r2SCAN meta-GGA predicts that Na3CaW4O7N5 (P1) has an electronic permittivity of 7.03.

r2SCAN meta-GGA predicts that Nd2TiN2S2 (Fmm2) has an electronic permittivity of 9.43, a lowest optical vibration of 96 cm⁻¹, a highest vibration at Γ, with the longitudinal shift of 638 cm⁻¹, a largest principal refractive index of 3.19 and a largest principal Born charge of Ti of 8.53 e.

r2SCAN meta-GGA gives Mg2ThSiN4 (I-42m) an electronic permittivity of 6.02, a lowest optical vibration at Γ of 126 cm⁻¹, a highest vibration at Γ, with the longitudinal shift of 878 cm⁻¹ and a mean frequency of the polar vibrations of 166 cm⁻¹.

r2SCAN meta-GGA gives CaGa2P2 (P63/mmc) an electronic permittivity of 10.39.

r2SCAN meta-GGA gives Ac2MgTiO6 (P2_1/m) an electronic permittivity of 4.76, a lowest optical vibration of 40 cm⁻¹ and a highest vibration at Γ, with the longitudinal shift of 736 cm⁻¹.

r2SCAN meta-GGA gives SnBrF (Aem2) an electronic permittivity of 4.77.

HSE06 hybrid DFT predicts that Cs2O2 (Immm) has an electronic permittivity of 2.76, a lowest optical vibration at Γ of 65 cm⁻¹ and a highest vibration at Γ, with the longitudinal shift of 874 cm⁻¹.

HSE06 hybrid DFT predicts that CaHgB4O8 (P-1) has an electronic permittivity of 2.72, a lowest optical vibration at Γ of 41 cm⁻¹ and a highest vibration at Γ, with the longitudinal shift of 1604 cm⁻¹.

r2SCAN meta-GGA predicts that AlTaO4 (P2/c) has an electronic permittivity of 4.25, a lowest optical vibration at Γ of 122 cm⁻¹ and a highest vibration at Γ, with the longitudinal shift of 867 cm⁻¹.

r2SCAN meta-GGA gives BiTeO3F (P2_1) an electronic permittivity of 4.51.

r2SCAN meta-GGA predicts that wurtz-stannite Li2CdGeO4 has an electronic permittivity of 3.29, a lowest optical vibration at Γ of 72 cm⁻¹, a highest vibration at Γ, with the longitudinal shift of 801 cm⁻¹ and a mean frequency of the polar vibrations of 256 cm⁻¹.

r2SCAN meta-GGA gives Pb3I2Br4 (P-3m1) an electronic permittivity of 4.85.

r2SCAN meta-GGA predicts that NaSrP (P4/nmm) has an electronic permittivity of 6.75, a lowest optical vibration at Γ of 94 cm⁻¹, a highest vibration at Γ, with the longitudinal shift of 282 cm⁻¹ and a mean frequency of the polar vibrations of 155 cm⁻¹.

r2SCAN meta-GGA predicts that Sm2WSiO8 (I-4) has an electronic permittivity of 4.09, a lowest optical vibration of 50 cm⁻¹, a highest vibration at Γ, with the longitudinal shift of 940 cm⁻¹ and a width of negative permittivity between 770 and 1250 cm⁻¹ of 105 cm⁻¹.

r2SCAN meta-GGA predicts that TlCaF3 (Pm-3m) has an electronic permittivity of 2.79, a lowest optical vibration at Γ of -52 cm⁻¹ and a highest vibration at Γ, with the longitudinal shift of 486 cm⁻¹.

r2SCAN meta-GGA gives NaAlGeO4 (I-4) an electronic permittivity of 2.50, a lowest optical vibration at Γ of 128 cm⁻¹, a highest vibration at Γ, with the longitudinal shift of 950 cm⁻¹ and a mean frequency of the polar vibrations of 203 cm⁻¹.

r2SCAN meta-GGA gives LaIO4 (Cc) an electronic permittivity of 4.49.

Experimentally, PbS (Fm-3m) has an electronic permittivity of 18.5 (298 K). r2SCAN meta-GGA gives PbS (I4_1/amd) an electronic permittivity of 12.13.

r2SCAN meta-GGA predicts that Ge3TeI2Br2 (C2) has an electronic permittivity of 8.44.

r2SCAN meta-GGA predicts that RbPt2Se3 (R-3m) has an electronic permittivity of 8.67.

HSE06 hybrid DFT gives BaCa2F6 (Immm) an electronic permittivity of 2.16, a lowest optical vibration of 110 cm⁻¹ and a top vibration frequency of 424 cm⁻¹.

r2SCAN meta-GGA predicts that LiBiSe2 (I4_1/amd) has an electronic permittivity of 21.43, a lowest optical vibration at Γ of -40 cm⁻¹ and a highest vibration at Γ, with the longitudinal shift of 236 cm⁻¹.

r2SCAN meta-GGA predicts that CsHfIO6 (Imma) has an electronic permittivity of 3.75.

r2SCAN meta-GGA gives BiSb3O6 (P1) an electronic permittivity of 4.92.